According to GGA-PBEsol, rhombohedral EuOF(0001) surface (6.4 Å thick film) has a surface energy of 1.0 J/m². According to PET-OMAD-S (machine-learned potential), CdSiP$_{2}$ chalcopyrite(110) surface (18.0 Å thick film) has a surface energy of 0.8 J/m². At the r2SCAN+SOC level, La$_{2}$Rh$_{2}$In$_{3}$(100) surface (C2/m) (14.1 Å thick film) (remark: doubtful: it includes the strain energy of another functional's geometry) shows a surface energy of 1.0 J/m². At the HSE level, Pb$_{2}$Sn$_{4}$S$_{3}$Se$_{3}$(10$\bar{1}$0) surface (P$\bar{3}$m1) (3.6 Å thick film) (remark: doubtful: it includes the strain energy of another functional's geometry) shows a surface energy of 0.3 J/m².